Computed values

1. aluminum titanium tantalum nitride (AlTiTaN4) (C2/m, monoclinic): DFT-r2SCAN calculated Eg^dir 0.51 eV